First-principles data

Calculations on orthorhombic Ir3Ni5 [Cmmm] with MACE-MPA-0 (machine-learned potential) yield a lowest Γ-point phonon frequency excluding acoustic modes (imaginary reported as negative) of 87.76 cm-1.
Calculations on tetragonal Zr2FeCo [P4/mmm] with EAM (force field) yield a lowest Γ-point phonon frequency excluding acoustic modes (imaginary reported as negative) of 137.6 cm-1.
Calculations on TlNiScF6 [P312] with CHGNet 0.3.0 (machine-learned potential) yield a lowest Γ-point phonon frequency excluding acoustic modes (imaginary reported as negative) of 30.85 cm-1.
Calculations on rhombohedral La2Rh3Cd [R-3m] with PET-MAD-S 1.6 (machine-learned potential) yield a lowest Γ-point phonon frequency excluding acoustic modes (imaginary reported as negative) of 41.29 cm-1.
Calculations on hexagonal VPdS2 [P-6m2] with MACE-MPA-0 (machine-learned potential) yield a lowest Γ-point phonon frequency excluding acoustic modes (imaginary reported as negative) of 72.13 cm-1.
Calculations on orthorhombic MgCd3S2Se2 [Fmm2] with PET-OMAD-S (machine-learned potential) yield a lowest Γ-point phonon frequency excluding acoustic modes (imaginary reported as negative) of 48.29 cm-1.
Calculations on monoclinic Li2YScSe4 [P2/m] with GGA-PBEsol yield a lowest Γ-point phonon frequency excluding acoustic modes (imaginary reported as negative) of 73.05 cm-1.
With r²SCAN+D3(BJ), we obtain for monoclinic C4H8N2S4 [C2/m] a lowest Γ-point phonon frequency excluding acoustic modes (imaginary reported as negative) of 37.55 cm-1.
Calculations on Sb2SO6 [Ccce] with SevenNet-l3i5 (machine-learned potential) yield a lowest Γ-point phonon frequency excluding acoustic modes (imaginary reported as negative) of -145.7 cm-1.
Calculations on tetragonal La2PdCu [P4/mmm] with PET-OMAD-S (machine-learned potential) yield a lowest Γ-point phonon frequency excluding acoustic modes (imaginary reported as negative) of 45.91 cm-1.
With EAM (force field), we obtain for tetragonal FePdNi [I4mm] a lowest Γ-point phonon frequency excluding acoustic modes (imaginary reported as negative) of 139.1 cm-1.
Calculations on monoclinic ordered Sn0.2Ge0.8O [C2/m] with SevenNet-l3i5 (machine-learned potential) (remark: doubtful: it relaxed to a cell whose proportions differ from the given one's by over 8%) yield a lowest Γ-point phonon frequency excluding acoustic modes (imaginary reported as negative) of -120.5 cm-1.
Calculations on Pt2PbSn [Fdd2] with GGA-PBEsol yield a lowest Γ-point phonon frequency excluding acoustic modes (imaginary reported as negative) of 42.87 cm-1.
Calculations on tetragonal MnAu4Mg3 [I4/mmm] with MACE-MPA-0 (machine-learned potential) yield a lowest Γ-point phonon frequency excluding acoustic modes (imaginary reported as negative) of 48.94 cm-1.
Calculations on cubic TaRuFeAl [F-43m] with GGA-PBEsol yield a lowest Γ-point phonon frequency excluding acoustic modes (imaginary reported as negative) of 190.3 cm-1.
With PET-OMat-S (machine-learned potential), we obtain for monoclinic Ag4Au5Pd [P2/m] a lowest Γ-point phonon frequency excluding acoustic modes (imaginary reported as negative) of 46.65 cm-1.
Calculations on orthorhombic La2Li2HfZrPt4 [C222] with SevenNet-0 (machine-learned potential) yield a lowest Γ-point phonon frequency excluding acoustic modes (imaginary reported as negative) of 30.18 cm-1.
Calculations on trigonal Mg3SeTe2 [P-3m1] with r²SCAN yield a lowest Γ-point phonon frequency excluding acoustic modes (imaginary reported as negative) of 64.73 cm-1.
Calculations on orthorhombic Fe5Co2Ni [F222] with MACE-MPA-0 (machine-learned potential) yield a lowest Γ-point phonon frequency excluding acoustic modes (imaginary reported as negative) of 82.97 cm-1.
Calculations on SrPt2B2 [Fddd] with PET-OMat-S (machine-learned potential) yield a lowest Γ-point phonon frequency excluding acoustic modes (imaginary reported as negative) of 45.27 cm-1.
Calculations on C5H3ClN2O2 [P1] (at 8 GPa) with r²SCAN+D3(BJ) yield a lowest Γ-point phonon frequency excluding acoustic modes (imaginary reported as negative) of 93.22 cm-1.
Calculations on rhombohedral ZnPb2Sn2Te5 [R3m] with SevenNet-0 (machine-learned potential) yield a lowest Γ-point phonon frequency excluding acoustic modes (imaginary reported as negative) of -34.59 cm-1.
With HSE06+D3(BJ), we obtain for C8H12N4 [P-1] (at 0.5 GPa) a lowest Γ-point phonon frequency excluding acoustic modes (imaginary reported as negative) of 74.06 cm-1.
With BEEF-vdW, we obtain for cubic IrGe2 [Fm-3m] a lowest Γ-point phonon frequency excluding acoustic modes (imaginary reported as negative) of 155.5 cm-1.